Computed values

* tetragonal Y2MgPd4Ge3 (yttrium magnesium palladium germanide) in P-4m2: r²SCAN absorption of a small sphere in water (400 to 700 nm) 24 μm²/μm³, absorption of a small sphere in water (700 to 1350 nm) 7.0 μm²/μm³
* Cu2InAlS4 in I-42m: r²SCAN mean electron mass 0.22 electron masses
* trigonal LaCeCu2Ge2 (lanthanum cerium copper germanide) in P-3m1: r²SCAN mean Bader basin volume (La) 22.5 Å³, mean Bader basin volume (Ce) 21.4 Å³, mean Bader basin volume (Cu) 17.5 Å³, mean Bader basin volume (Ge) 25.3 Å³
* triclinic Mg4FeO5 (magnesium iron oxide) in P-1: HSE sizes of the largest moments within atomic spheres (Fe) 3.44 μB
* orthorhombic Sn2Ga3RhScY2 in Amm2: r²SCAN mean Bader charge (Y) 1.60 e, mean Bader charge (Sc) 1.49 e, mean Bader charge (Rh) -1.35 e, mean Bader charge (Ga) -0.18 e, mean Bader charge (Sn) -1.41 e
* rhombohedral PaOTeI in R3m: r2SCAN shifted to the HSE06 gap+SOC refractive index at 589 nm (across c) 2.96, refractive index at 589 nm (along c) 3.36
* La3SnGe in Fmmm: r²SCAN electrons per atom (filled shells, La 5d) 2.1, band centre from the Fermi level (filled shells, La 5d) -1.85 eV, electrons per atom (filled shells, La 4f) 0.2, band centre from the Fermi level (filled shells, La 4f) -1.21 eV, electrons per atom (filled shells, Sn 5s) 1.4, band centre from the Fermi level (filled shells, Sn 5s) -7.34 eV
* cubic Zr3AuN (zirconium gold nitride) in Pm-3m: r²SCAN states at the Fermi level 0.56 per eV per atom
* tetragonal La2Sc2Ga2O (lanthanum scandium gallium oxide) in I4/mmm: r²SCAN mean Bader basin volume (La) 26.2 Å³, mean Bader basin volume (Sc) 11.8 Å³, mean Bader basin volume (Ga) 34.5 Å³, mean Bader basin volume (O) 12.7 Å³
* orthorhombic La4ZnGaN (lanthanum zinc gallium nitride) in Cmcm: r²SCAN states at the Fermi level 0.23 per eV per atom
* tetragonal Li4TaO4 (lithium tantalum oxide) in I4/m: r²SCAN shear modulus 43.3 GPa, Young's modulus 111 GPa, Poisson ratio 0.28, density 4.77 g/cm³, hydrostatic bulk modulus 82.6 GPa, universal anisotropy index 0.88
* orthorhombic RbGe2Br5 in Cmcm: r2SCAN+rVV10 volume 31 Å³ per atom